{"formula": "Ba2CeZrO6", "sg": "P4/mmm", "case": "+1.2% uniaxial strain along [110]", "xc": "GGA-PBEsol", "mean transverse strain [%]": -0.277}
{"formula": "B1 InN", "xc": "GGA-PBE", "shear modulus (Hill average) [GPa]": 95.97, "Young's modulus (Hill average) [GPa]": 240.3, "elastic constant C11 [GPa]": 253.9, "elastic constant C12 [GPa]": 115.3, "elastic constant C44 [GPa]": 119.4, "Poisson's ratio (Hill average)": 0.252}
{"formula": "SrPbAsI", "sg": "Pmm2", "xc": "HSE06@PBE", "calculated band gap [eV]": 0.65}
{"formula": "NiAs-type PtSb", "case": "started as P63/mmc", "xc": "GGA-PBEsol", "density of states within about 0.2 eV of the Fermi level [states/eV per atom]": 0.446, "mean Fermi velocity [10⁵ m/s]": 8.054, "shear modulus (Hill average) [GPa]": 35.52, "Young's modulus (Hill average) [GPa]": 98.38, "elastic constant C11 [GPa]": 182.4, "elastic constant C12 [GPa]": 123.1}
{"formula": "ordered Ge0.75Si0.25", "sg": "P3m1", "case": "-1.5% biaxial strain in the (0001) plane", "xc": "PET-OMat-S (machine-learned potential)", "remark": "without LO-TO splitting", "top optical phonon [cm-1]": 393}
{"formula": "ordered In0.625Ga0.375Se", "sg": "P3m1", "case": "+2.4% shear strain between [0001] and [1-100]", "xc": "DFT-LDA", "energy relative to the unstrained cell [meV/atom]": 0.439, "shear stress [GPa]": 0.211}
{"formula": "CoNiSi4", "sg": "P4/mmm", "case": "at 3 GPa", "xc": "DFT-LDA", "remark": "without LO-TO splitting", "top optical phonon [cm-1]": 453}
{"formula": "CuIn2Al3O8", "sg": "Cm", "xc": "GGA-PBE", "energy of formation [eV/atom]": -2.13}
{"formula": "ordered Sr0.5Ca0.5TiO3", "sg": "I-42m", "case": "-3.6% biaxial strain in the (001) plane, other dimensions held", "lab value": "unstrained Sr0.5Ca0.5TiO3 (alloy): static permittivity 236 (ceramic, at 1.2 GHz)", "xc": "r²SCAN+D3(BJ)-ATM", "static permittivity": 82.9}
{"formula": "LiLaMgP2", "sg": "Pmmm", "xc": "GGA-PBE", "volume [Å³/atom]": 19.3}
{"formula": "Au3Fe", "sg": "C2/m", "xc": "SevenNet-0 (machine-learned potential)", "remark": "doubtful: it relaxed to a cell whose proportions differ from the given one's by over 8%; without LO-TO splitting", "top optical phonon [cm-1]": 193}
{"formula": "Ga3PAs2", "sg": "Cc", "xc": "GGA-PBEsol", "energy relative to the Imm2 order [meV/atom]": -0.609}